Within PBEsol, Zn2CdHgTeSe3 (Cm) is found to have an energy of mixing from Zn2CdHgSe4 and Zn2CdHgTe4 in the I-42m structure of 8.456 meV/atom.